Calculated properties

[optB88-vdW//rev-vdW-DF2] the reaction CH2NH* → CH2* + NH* on Ru(10-11) (remark: the same calculation in rev-vdW-DF2 missed its lab check): activation energy (Ea) relative to the adsorbed reactant state = 1.17 eV, transition-state level on the energy profile, with the gas-phase reactant as zero = -1.14 eV
[RPBE//rev-vdW-DF2] the reaction MoO(CH2CHCHCH2)* → MoO* + CH2CHCHCH2* on Mo(110) (remark: close to its periodic image, so may depend on the cell's size): activation energy (Ea) relative to the adsorbed reactant state = 0.87 eV
[rev-vdW-DF2] reaction star-C4* → CCC* + C* on Al-terminated θ-CuAl2(001), star-C4: three bare carbon atoms around a fourth (remark: this method missed its lab check; the surface itself rearranges): activation energy (Ea) relative to the adsorbed reactant state = 0.63 eV
[RPBE//rev-vdW-DF2] reaction iPr-amd* → CH3CH(CH3)NC(CH3)NC(CH3)CH3* + H* on Al/Ni-terminated NiAl(110), iPr-amd: N,N'-diisopropylacetamidinate: activation energy (Ea) relative to the adsorbed reactant state = 1.72 eV
[r²SCAN+rVV10//rev-vdW-DF2] *CNH2 → *CNH + *H on the Al/Ir-terminated IrAl(110) facet (remark: the same calculation in rev-vdW-DF2 missed its lab check): activation energy (Ea) relative to the adsorbed reactant state = 1.34 eV
[rev-vdW-DF2] the reaction CH3NCH* → CH3* + HCN* on Si/Ti-terminated Ti5Si3(0001) (remark: this method missed its lab check; the program warned about an electronic state): activation energy (Ea) relative to the adsorbed reactant state = 1.11 eV
[r²SCAN+rVV10//rev-vdW-DF2] elementary step Ti(HBr)(NH)Br* → Ti(NH)Br* + HBr* on TiN(100) with mixed N/Ti termination (remark: the same calculation in rev-vdW-DF2 missed its lab check; freeing the products takes more than this barrier; a reactant or product has no intact minimum): activation energy (Ea) relative to the adsorbed reactant state = 0.04 eV
[optB88-vdW//rev-vdW-DF2] surface reaction SiHF3* → SiHF2* + F* on the Si-terminated PtSi(011) surface (axes b < a < c) (remark: the same calculation in rev-vdW-DF2 missed its lab check): activation energy (Ea) relative to the adsorbed reactant state = 0.88 eV, transition-state level on the energy profile, with the gas-phase reactant as zero = 0.59 eV
[RPBE//rev-vdW-DF2] loss of one I atom from adsorbed SiClI2 to the surface, forming SiClI* and I*, on Si-terminated TaSi2(10-12): activation energy (Ea) relative to the adsorbed reactant state = 0.11 eV
[optB88-vdW//rev-vdW-DF2] CHNH2(a) → CNH2(a) + H(a) on the W(110) facet (remark: the same calculation in rev-vdW-DF2 missed its lab check): activation energy (Ea) relative to the adsorbed reactant state = 0.32 eV
[r²SCAN+rVV10//rev-vdW-DF2] H loss from adsorbed MoO(NH3)Cl to give MoO(NH2)Cl* and H* on β-Mo2N(001) with Mo/N termination (remark: the same calculation in rev-vdW-DF2 missed its lab check): activation energy (Ea) relative to the adsorbed reactant state = 1.15 eV
[optB88-vdW//rev-vdW-DF2] the reaction SiHI* → SiI* + H* on Si-terminated IrSi(011) (axes b < a < c) (remark: the same calculation in rev-vdW-DF2 missed its lab check; the saddle has no imaginary mode on a rigid slab): activation energy (Ea) relative to the adsorbed reactant state = 0.43 eV
[rev-vdW-DF2] *CH3CCH → *CH2CCH + *H on the Al/Sc-terminated Al3Sc(111) facet (remark: this method missed its lab check): activation energy (Ea) relative to the adsorbed reactant state = 1.00 eV, transition-state level on the energy profile, with the gas-phase reactant as zero = -1.22 eV
[rev-vdW-DF2] the reaction CH3CNCH* → CH2CNCH* + H* on Ir(111) (remark: this method missed its lab check): activation energy (Ea) relative to the adsorbed reactant state = 0.57 eV
[optB88-vdW//rev-vdW-DF2] the reaction NH2N* → NHN* + H* on N-terminated ε-TaN(10-11) (remark: the same calculation in rev-vdW-DF2 missed its lab check): activation energy (Ea) relative to the adsorbed reactant state = 0.98 eV
[rev-vdW-DF2] formation of Cp_ads and H_ads from CpH_ads on the Ni/Si-terminated NiSi(111) slab (remark: this method missed its lab check): activation energy (Ea) relative to the adsorbed reactant state = 0.87 eV, transition-state level on the energy profile, with the gas-phase reactant as zero = -1.11 eV